Calculated properties

Formula & System & Method & Remark & Shortest bond length Al-N [Å] & Longest bond length Al-N [Å] & Bond length Al-C (to the adsorbate) [Å] \\
\hline
clean AlN(10$\bar{1}$0) surface & surface Al atom (bonded to 3 N, and to C of the adsorbate; 0.2 Å above the adsorbate-free surface's top heavy atom) beside reacted SiHMe3 (split into C2H7Si (on Al and N) and CH3 (on Al)), surface coverage 1.08 nm⁻² & r2SCAN+rVV10 & other products may be lower & 1.90 & 1.98 & 1.98 \\